Computed values

With PET-OMat-S (machine-learned potential), we obtain for 3C-SiC (+1.5% biaxial strain in the (110) plane) a strain-induced change in total energy of 7.730 meV atom⁻¹ and an average of the two in-plane principal stresses (tension taken as positive) of 7.640 GPa.